First-principles data

Crystal, Symmetry, Case, Method, Remark, Result
isolated In adatom at the A step of stepped Hf(0001) (square microfacet), -, -, transition-state theory on RPBE with PBEsol's prefactor, the same calculation in r2SCAN+rVV10 missed its lab check on barriers; the program warned about an electronic state; the slab's magnetism may be an artefact, hopping rate per path for step descent at 25 °C 2.6 s⁻¹; hopping rate per path for step descent at 100 °C 630 s⁻¹; hopping rate per path for step descent at 250 °C 330000 s⁻¹; hopping rate per path for step descent at 400 °C 1e+07 s⁻¹
"silanol-terminated SiO₂ (α-cristobalite, (101) face) with 4.9 single ≡Si–OH sites per nm²", -, "Cl atom (in Cl2H2O2W; bonded to W; accepting an H bond from O) of the adsorbed product of the step O-WCl3(OH)* + H2O → O-WCl2(OH)2* + HCl (earlier: WCl5 binds at O-H and loses Cl as HCl, then H2O replaces the grafted group's Cl with OH, releasing HCl), coverage 0.61 per nm²", r²SCAN on r²SCAN+rVV10 geometries, the product may have lower forms, net Bader charge of the chlorine atom in the ground state -0.64 e; q_Bader(Cl) with the core hole (hole charge included) 0.05 e; adsorbate's uptake of Bader electrons in response to core ionisation (overstates the charge transfer) 0.15
bare monoclinic WO3(001), -, "ordered monolayer of the phosphonic acid C11H26NO3P (R-PO(OH)2 → RPO3H* + H*, R = 11-aminoundecyl, H* on a surface anion)", optB88-vdW on rev-vdW-DF2 geometries, "this kind of calculation missed its lab check; at one density or more, protons moved, so the layer isn't quite the equation's product", grafting density that minimizes the energy per molecule (candidates 1.84 and 3.69) 3.69 molecules/nm²
H-terminated Ge(110) (one H per surface Ge atom), -, "etch step (*Ge)(*GeH)2GeH + F2(g) → (*Ge)(*GeH)2GeF + HF(g) (F2 replacing H), 1.36 nm² cell", r²SCAN+rVV10, -, change in zero-point energy from isolated reactants to isolated products 0.04 eV
a-GeSe, -, "reaction Ge-Se + HF → Ge-F + H-Se of one molecule with one Ge-Se bond, at the bond with the lowest transition state found", PBE0-D3(BJ) on r²SCAN+rVV10 geometries, "barely checked against measurements; a learned potential made the glass; probably about 0.2 eV too low, to judge by coupled cluster on molecules; the attacked bond doesn't fully break", Ea (from the molecule's lowest state next to the bond) 0.69 eV
clean TiN(100) surface, -, "C atom (bonded to 2 H, N and C; C-N 1.45 Å, C-C 1.53 Å) of intact adsorbed Hf(NEtMe)4, coverage 0.56 per nm²", RPBE ΔSCF on r²SCAN+rVV10 geometries, "not checked against measurements; the hole is probably overscreened in this small cell; a charge-transfer final state, so the main line may lie higher", "core-level C 1s binding-energy shift (relative to C bonded to 2 H, N and C in gaseous Hf(NEtMe)4, after adding the adsorbate-free surface's work function) -1.29 eV"
amorphous indium gallium zinc oxide with an atomic ratio of In:Ga:Zn = 1:4:1, -, "O atom (bonded to 1 In and 2 Ga at 1.78 to 2.17 Å), defect-free, quenched sample 7", HSE06 on r²SCAN geometries, such values missed their lab check; a learned potential made the glass, C_Q(¹⁷O) 5.20 MHz
ordered Mg₀.₅Zn₀.₅Se, No. 115, "Al-on-Zn substitution, an ordered alloy", DD-RSH-CAM, -, "minimum Al–Se interatomic distance in charge state +1 2.39 angstrom; Δr(Al) from the lattice site, q = +1 0.00 angstrom"
Mn segregant at the N-terminated Rh(111)/TiN(111) coincidence interface, -, "one solute atom per 1.00 nm², matched at 16:13 surface cells, rotated by 13.9°, TiN strained by -0.4% and -0.4%", r2SCAN, "not checked against measurements; an idealized interface, with no sites tried inside the TiN; the host has moments that may be an artifact", "ΔE_seg (free surface) for a solute moving from a bulk Rh substitutional site onto the Rh fracture surface, negative if bound -0.28 eV"
"Si(100)-(2×1), with one H on each dimer atom", -, "those unreacted Si-H bonds that were held in place (3 per cell) around the step Si-H* + Ir(acac)3 → Si-Ir(acac)2* + Hacac, 1.2 nm² cell", finite-field PBEsol, not checked against measurements; each bond is taken as a local mode, "combined infrared band strength of their stretches prior to the step, for polarisation normal to the surface 41 km/mol"
perovskite compound KNbO₃, -, "(110) film at -2% biaxial strain, space group Amm2, pseudocubic axes a ≤ b", r²SCAN+rVV10, "not checked against measurements; the cell is polar, so this may be a frozen ferroelectric's response", formal-charge ionic polarization 25.6 μC cm⁻²
amorphous indium gallium zinc oxide with an atomic ratio of In:Ga:Zn = 5:1:3, -, "In atom (neighbours O at 2.03, 2.09, 2.12 and 2.39 Å; H at 1.80 Å; nearest metal Zn at 3.25 Å; 1.8 Å from the defect) at an O vacancy holding two H (charge 0; as two H on metals; the missing O was bonded to 2 In, 1 Ga and 1 Zn; nearest metals Zn at 2.1 Å, Ga at 2.1 Å, In at 2.2 Å, In at 2.3 Å and In at 3.4 Å)", HSE06 on r²SCAN geometries, "such values missed their lab check, which had only other elements; a learned potential made the glass", C_Q (e²qQ/h) of ¹¹⁵In -165 MHz; asymmetry parameter of the nuclear quadrupole interaction 0.48
a-In-Ga-O (cation ratio In:Ga = 1:5), -, "O atom (neighbours Ga at 1.89 Å (which has 3 O), Ga at 1.90 Å (4 O), Ga at 1.92 Å (4 O); 2.17 Å from the defect) at an O vacancy holding one H (charge 0; as H on metal; the missing O was bonded to 1 In and 2 Ga; nearest metals Ga at 1.7 Å, In at 1.9 Å, Ga at 2.3 Å, Ga at 3.3 Å and In at 3.4 Å)", r2SCAN, not checked against measurements; a learned potential made the glass; this form is never the stable one in HSE06, isotropic component of the ¹⁷O hyperfine tensor -88.0 MHz; principal value of A(¹⁷O) with the smallest magnitude -78.0 MHz; ¹⁷O hyperfine coupling Ayy (intermediate-magnitude principal value) -79.0 MHz; largest-magnitude ¹⁷O A-tensor principal component -106 MHz
hexagonal La2O3, P-3m1, "N on O's site, net spin 1 μB at charge 0 and 0 μB at charge -1", DD-r²SCAN, such values missed their lab check, "Eem for electron capture at q = 0 (vertical, if radiative) 2.23 eV; E_abs for electron photoemission to the conduction band from q = -1 (vertical) 4.02 eV"
interstitial Hf in amorphous Ta₄₀W₃₅Si₂₅, -, "relaxed from the largest voids, mean over sites", r2SCAN, a learned potential made the glass, "Bader partial charge of hafnium at the transition state of the lowest-activation-energy hop 1.04 e; Bader volume of Hf at the saddle point of the lowest-barrier hop 14.5 Å^3; m_Hf at the transition state (TS) of the lowest-barrier hop 0 Bohr magnetons; NN distance of Hf (saddle point, lowest-barrier hop) 2.55 angstrom"
bare GaAs(110), -, "O atom (bonded to H and O, and to Ga of the surface) of intact adsorbed H2O2, coverage 0.74 per nm²", r²SCAN ΔSCF on r²SCAN+rVV10 geometries, "its lab check passed, but had no case like this; at best metastable, as a reacted form is lower; less sure, as electrons probably drifted into a level that the hole pulls down", "O 1s core ionization energy (relative to the vacuum level of the surface with no adsorbate, calibrated using one experimental peak) 538.82 eV"
a-In-Zn-O (cation ratio In:Zn = 1:2), -, "In atom (bonded to 6 O; 2.85 Å from the defect) at interstitial H (charge -1; as H on metal; nearest metals In at 1.9 Å, In at 2.0 Å, Zn at 2.8 Å, In at 2.9 Å and Zn at 3.1 Å)", r2SCAN, "such values missed their lab check, which had only other elements; a learned potential made the glass; usually not the lowest form at this charge; the sign means little, as η is near 1", C_Q (e²qQ/h) of ¹¹⁵In 351 MHz; asymmetry parameter of the nuclear quadrupole interaction 0.90
ScPtGa, No. 62, -, PBEsol, not checked against measurements, ballistic conductance per unit area across the (001) plane 0.390 ×10¹⁵ S/m²; ballistic conductance per unit area across the (100) plane 0.669 ×10¹⁵ S/m²; ballistic conductance per unit area across the (010) plane 0.544 ×10¹⁵ S/m²; ballistic conductance per unit area across the (110) plane 0.631 ×10¹⁵ S/m²; ballistic conductance per unit area across the (101) plane 0.612 ×10¹⁵ S/m²; ballistic conductance per unit area across the (011) plane 0.516 ×10¹⁵ S/m²
the reaction MoCl4* + H* → MoCl3* + HCl* on Si-terminated Mo5Si3(110), -, -, r²SCAN+rVV10//rev-vdW-DF2, this method puts whole depositions too far uphill; a bond is so stretched that an adsorbate may be little more than its pieces, ΔEr (each adsorbed species calculated separately) 0.64 eV
product complex for the gas-phase ligand-exchange reaction RhCl(PF₃)₂ + Al(C₂H₅)₃ → Rh(C₂H₅)(PF₃)₂ + Al(C₂H₅)₂Cl, -, singlet, r²SCAN-D4//ωB97X-D3(BJ), not checked against measurements, ΔH_298 with respect to the isolated reactants -204.2 kJ/mol
interstitial Zn in amorphous SrTiO₃, -, "charge +2, mean over cells", r2SCAN, not checked against measurements; a learned potential made the glass, "Em (10 Å, from lowest-energy site) 1.81 eV"
Ni₂Si (dinickel silicide), No. 62, "La diffusion by exchange with a vacancy, on Ni's site, paired with a vacancy of Ni, axes b < a < c", optB86b-vdW on r²SCAN geometries, not checked against measurements; the host rearranges differently round the pair and the lone vacancy; in the lowest pair an atom of Si has filled the Ni vacancy and left its own site empty, impurity–vacancy binding energy (positive if attractive) 1.44 eV
atomic oxygen on Cu(111), -, "the most weakly bound atom of an adsorbed layer of 9.9 O atoms/nm² (5 per cell), with the others left on the surface, most stable site", rev-vdW-DF2, "the layer reconstructs the surface, and other reconstructions may be lower; metastable, as a structure with a displaced host atom lies over 1 eV lower", z(O) − z(top atoms of clean surface) 1.07 angstrom; nearest-neighbor O–Cu distance 1.83 angstrom; minimum separation between this O and the remaining O adatoms 2.54 angstrom; Bader charge on O -0.84 e
amorphous indium gallium zinc oxide with an atomic ratio of In:Ga:Zn = 10:1:1, -, "In atom (neighbours O at 2.09, 2.11, 2.19, 2.25, 2.26 and 2.37 Å; nearest metal Zn at 3.05 Å; 3.0 Å from the defect) at interstitial H (charge +1; as a hydroxyl; nearest metals Zn at 2.5 Å, In at 2.8 Å, In at 2.9 Å, In at 2.9 Å and In at 3.0 Å)", r2SCAN, "such values missed their lab check, which had only other elements; a learned potential made the glass", C_Q (e²qQ/h) of ¹¹⁵In -158 MHz; asymmetry parameter of the nuclear quadrupole interaction 0.52
the reaction RuOF4* → RuF4* + O* on Ru(0001) precovered with 9.8 O per nm², -, 1.02 nm² cell, harmonic transition-state theory on rev-vdW-DF2, "this method missed its lab check on clean surfaces' barriers; may be too fast, as any rise to the separated fragments isn't counted", "common logarithm of the reaction probability per surface collision from the gas phase at 300 °C, layer blocking not included 0.0"
"Sb_2/θ-TaN(0001):NH (1 ML, on the next N sites)", -, "lowest form found, unreacted with the surface", PBEsol, the same calculation in r2SCAN+rVV10 missed its lab check; an idealized termination, "Eb = [n E_adatom/slab − E_cluster/slab − (n − 1) E_slab]/n 1.00 eV; adatom detachment energy (one atom, final state an isolated adatom) 2.01 eV; Eb/n relative to isolated gas-phase atoms (positive = bound) 1.92 eV"
tetragonal SrTiO3, I4/mcm, "Ag on Ti's site, charge 0, spin 1/2, about C1 symmetry, nucleus: O with 1 Ag at 1.97 Å, 1 Ti at 2.02 Å and 3 Sr at 2.59 to 2.83 Å, 1.97 Å from the atom with the most spin", r²SCAN on HSE06 geometries, this charge is never the stable one; some of the distortion may be the host's own, ¹⁷O quadrupole coupling constant -9.13 MHz; Voronoi spin population of the atom 0.035 electrons
ZnF2(110), -, "reaction Zn* + 2 F* + 2 Hacnac(g) → Zn vacancy + Zn(acnac)2(g) + 2 HF(g) (acnac = 4-iminopent-2-en-2-olate) at a top Zn atom (originally bonded to 5 F), 1.65 nm² cell", r²SCAN+rVV10, this method missed its lab check on which materials etch, overall reaction energy per removed atom 3.06 eV
4H-silicon carbide, -, "pair made of a Mg-on-Si substitution and a F-on-C substitution, 4H polytype, charge 0, spin 1/2, on the hexagonal site of C and the quasi-cubic site of Si, about C1 symmetry, nucleus: Si with 4 C at 1.86 to 1.89 Å, 2.93 Å from the atom with the most spin", HSE06, this charge is never the stable one; the isotropic part lacks core polarization, weakest principal silicon-29 hyperfine coupling -20.4 MHz; middle principal silicon-29 HFC value by magnitude -21.2 MHz; silicon-29 hyperfine interaction along the principal axis of strongest coupling -26.5 MHz
Ta₂C (tantalum hemicarbide), No. 164, Y-on-Ta substitution, optB86b-vdW on r²SCAN geometries, not checked against measurements, dissolution energy of Y with elemental bulk Y and Ta as reference states 1.92 eV
a single Zn adatom at a B step (with a triangular microfacet) of Ir(111), -, -, transition-state theory on PBEsol with r²SCAN+rVV10's prefactor, "the same calculation in r2SCAN+rVV10 missed its lab check on barriers; only a scale, as the barrier is under 3 kT", terrace site-to-site jump frequency per path at 400 °C 1.6e+11 s⁻¹
a-Ga-Zn-O (cation ratio Ga:Zn = 1:5), -, "Zn atom (neighbours O at 1.93, 1.95 and 2.03 Å; H at 1.64 Å; nearest metal Zn at 2.58 Å; 1.64 Å from the defect) at interstitial H (charge -1; as H on metal; nearest metals Zn at 1.6 Å, Zn at 1.7 Å, Zn at 3.1 Å, Zn at 3.5 Å and Ga at 3.5 Å)", r2SCAN, "such values missed their lab check; a learned potential made the glass; usually not the lowest form at this charge; includes a lasting rearrangement of the glass; the sign means little, as η is near 1", ⁶⁷Zn quadrupolar coupling constant C_Q 17.8 MHz; asymmetry parameter of the nuclear quadrupole interaction 0.86